Simulation summary

1. aluminum nitride, hydrogen–lithium defect pair (H_i–Li_Al), charge 0, spin 1/2, about Cs symmetry, nucleus: Al with 4 N at 1.87 to 1.93 Å and 1 Li at 2.62 Å, 1.93 Å from the atom with the most spin: HSE06 ²⁷Al quadrupolar coupling constant 7.71 MHz, asymmetry parameter η 0.03, net spin within the atom's Voronoi cell 0.001 electrons, s-orbital spin population in the atom's PAW sphere -0.003 electrons, atomic p spin population ρp (PAW sphere) -0.004 electrons, d-projected spin magnetization within the atom's PAW sphere 0.004 electrons
2. corundum (aluminium oxide), gallium–carbon defect pair (Ga_Al–C_Al), charge 0, spin 1/2, about C1 symmetry, nucleus: Al with 6 O at 1.75 to 2.17 Å, 3.15 Å from the atom with the most spin, mean of 2 alike: DD-PBE0 on HSE06 geometries (remark: this charge is never the stable one; the sign means little, as η is near 1) ²⁷Al quadrupolar coupling constant -8.52 MHz